Calculated properties

Compound & Symmetry & Case & Method & Surface energy per unit area [J m⁻²] \\
\hline
strontium calcium lead selenide SrCa$_{2}$PbSe$_{4}$ & No. 123 & (110) facet & DFT-r2SCAN & 0.53 \\
strontium lanthanum ruthenium oxide SrLaRu$_{2}$O$_{6}$ & No. 31 & (210) facet & DFT-r2SCAN & 1.48 \\
HfZr & P-6m2 & (11-23) surface & DFT-r2SCAN & 2.07 \\
antifluorite diberyllium boride (210) surface & - & - & DFT-PBEsol & 1.72 \\